DFT results

[BLYP] Cu₃Zn₅Au₃ (Cm) (remark: doubtful: it includes the strain energy of another functional's geometry): mixing energy relative to Au₃Cu₈ and Au₃Zn₈ in the C2/m structure = -61.77 meV/atom